Simulation summary

[r²SCAN] PbPdDy (space group P6̄2m): C11 = 151 GPa, C12 = 63.9 GPa, C13 = 76.0 GPa, C33 = 115 GPa, C44 = 51.9 GPa
[r²SCAN+rVV10] K2LiAlBi2 (space group Ibam): C44 = 9.5 GPa, C55 = 19.2 GPa, C66 = 10.8 GPa
[r²SCAN] RhMg₄ (space group I4/m): Rh 4d projected DOS at the Fermi level (states/eV per Rh atom) = 0.36
[r²SCAN] Ga₄AgPt₃Ca₂ (space group P4̄m2): avg. Bader charge (Ca) = 1.47 e, avg. Bader charge (Pt) = -1.41 e, avg. Bader charge (Ag) = -0.34 e, avg. Bader charge (Ga) = 0.41 e
[r²SCAN] Cu₂CaP₂ (space group I4/mmm): DOS(E_F) = 0.24 per eV per atom
[r²SCAN] Au₆ZrHf₂ (space group C2/m): mean atoms-in-molecules (AIM) basin volume for Hf = 13.3 Å^3, mean atoms-in-molecules (AIM) basin volume for Zr = 13.1 Å^3, mean atoms-in-molecules (AIM) basin volume for Au = 21.5 Å^3
[r²SCAN+rVV10] ZrIn₃Y₃Se₈ (space group R3̄m): avg. Bader charge (Y) = 1.93 e, avg. Bader charge (In) = 0.68 e, avg. Bader charge (Zr) = 2.04 e, avg. Bader charge (Se) = -1.23 e
[r²SCAN] Al₂Au₈Ti (space group C2/m): abs(m_spin) on Ti (SOC) = 0.59 Bohr magnetons
[r²SCAN] Al₂Cu₄CaSr (space group P6̄m2): plasma frequency = 5.85 eV, root-mean-square Fermi velocity = 8.14 ×10⁵ m/s, λ × ρ_0 = 12.6 ×10⁻¹⁶ Ω m², minimum unscreened plasma frequency = 2.68 eV, maximum plasma frequency = 6.92 eV, ρ_0λ along the best axis = 9.31 ×10⁻¹⁶ Ω m²
[r²SCAN] Ga₃Pt₄La₂Ge (space group P4̄m2): DOS(E_F) = 0.50 per eV per atom
[r²SCAN] Ti4MoBi (space group C2/m): optical reflectivity R at 450 nm = 54 %, optical reflectivity R at 550 nm = 54 %, optical reflectivity R at 633 nm = 55 %, optical reflectivity R at 650 nm = 55 %
[r²SCAN] CuTa₄B (space group P4/mcc): bulk modulus B_0 = 228 GPa